First-principles data

At the r2SCAN level, ZnNi2O4 spinel shows a density of states within about 0.4 eV of the Fermi energy of 0.451 states/eV per atom, a spin polarization near EF of 99.98 % and a largest local spin magnetic moment μ_spin of 0.949 μB.
According to r2SCAN, Au2PbP2 in Cmcm has a density of states within about 0.4 eV of the Fermi energy of 0.328 states/eV per atom.
According to r2SCAN, a Hf-for-Lu substitution in tetragonal LuN (lutetium nitride) in No. 139 (25% Hf doping, -0.8% biaxial strain in the (001) plane) (remark: doubtful) has a density of states within about 0.4 eV of the Fermi energy of 0.133 states/eV per atom.
According to PBEsol, Zr4CN3 in P4/mmm (under +2.4% of biaxial strain in the (001) plane) has a density of states within about 0.4 eV of the Fermi energy of 0.316 states/eV per atom.
According to PBE, Al5CuNi4 in C2/m has a density of states within about 0.4 eV of the Fermi energy of 0.392 states/eV per atom and an energy relative to the composition-weighted average of AlCu and AlNi in their C2/m forms of -25.33 meV atom⁻¹.
At the optB88-vdW level, HfTaSi in Pnma shows a density of states within about 0.4 eV of the Fermi energy of 0.503 states/eV per atom.
According to PBEsol, a neutral Sn-on-Ge antisite defect in trigonal GeSiCSn in No. 156 (36-atom host supercell) has a density of states within about 0.4 eV of the Fermi energy of 0.118 states/eV per atom.
According to GFN1-xTB (tight binding), tetragonal Si3C in No. 115 (+1.2% biaxial strain in the (001) plane) has a density of states within about 0.4 eV of the Fermi energy of 0.193 states/eV per atom.